DFT results

r2SCAN+rVV10 predicts that the (01-11) surface of LuScSb2 in P-3m1 has a work function of 3.3 eV.
r²SCAN gives the Ta4FeSiB2 (112) surface in I4/mcm a work function of 3.7 eV.
r2SCAN+rVV10 gives the ordered NiGe0.75Si0.25 (10-2) surface in P21/m (spin-unpolarized) a work function of 5.0 eV.
r²SCAN gives the (11-24) surface of Sc3Ni7B2 in P63/mmc (no spin) a work function of 4.1 eV.
r²SCAN gives the (112) surface of TiCoGa5 in P4/mmm (no spin) a work function of 4.6 eV.
r²SCAN gives the Zr6RuO (213) surface in P-1 a work function of 3.4 eV.
r2SCAN+rVV10 predicts that the (110) surface of La3Sb3N in C2/m has a work function of 3.0 eV.
r²SCAN gives the TbFeB4 (041) surface in Pbam a work function of 3.9 eV.
r²SCAN predicts that the (110) surface of FeCoSb in F-43m has a work function of 4.4 eV.
r²SCAN gives the TiGeAs (001) surface in P4/nmm a work function of 5.0 eV.
r²SCAN gives the SmBe2Si2 (116) surface in I4/mmm a work function of 3.9 eV.
r²SCAN gives the CoPdPt2 (10-14) surface in R-3m a work function of 5.3 eV.
r²SCAN predicts that the La3InB (110) surface in Pm-3m has a work function of 2.3 eV.
r²SCAN predicts that the CaIr2Al2 (103) surface in I4/mmm has a work function of 3.9 eV.
r²SCAN gives the Sm2Pt3Ge5 (021) surface in Ibam a work function of 4.2 eV.
r2SCAN+rVV10 predicts that the PbNb2S4 (0001) surface in R-3m has a work function of 6.0 eV.
RPBE gives the CoPd7 (112) surface in I4/mmm a work function of 4.7 eV.
r²SCAN gives the (10-10) surface of YZr3N4 in P63mc a work function of 2.3 eV.
r2SCAN+D4 predicts that the U2GeSe (11-1) surface in C2/c has a work function of 3.1 eV.
r²SCAN gives the Ac4Mg7Ge6 (31-4) surface in C2/m a work function of 3.4 eV.
r2SCAN+rVV10 predicts that the CsPt2Te3 (100) surface in Pmmn has a work function of 5.3 eV.
r²SCAN gives the Fe3RuPd12 (221) surface in P4/mmm a work function of 4.9 eV.
r²SCAN gives the (111) surface of FeNiAl2 in Fm-3m a work function of 4.1 eV.
r²SCAN predicts that the (11-22) surface of Sc2Co3Ga in P-3m1 has a work function of 3.4 eV.
r²SCAN gives the (110) surface of Li8Ca in I4/mmm a work function of 3.0 eV.
DFT-LDA gives the SrCa2Be2ZnSi3 (112) surface in Cmcm a work function of 3.6 eV.
r2SCAN+rVV10 predicts that the CrB-type YSi (010) surface in Cmcm has a work function of 2.5 eV.
r²SCAN gives the NaRh2H7 (001) surface in Cmmm a work function of 3.6 eV.
r2SCAN+rVV10 gives the CoTe3 (100) surface in Im-3 a work function of 4.9 eV.
r²SCAN predicts that the (103) surface of LaRh2Si2 in I4/mmm has a work function of 3.7 eV.
r²SCAN gives the CoNiB (112) surface in P4/mbm a work function of 4.6 eV.
r²SCAN gives the (100) surface of Mg5Pd6Si in Cmmm a work function of 4.2 eV.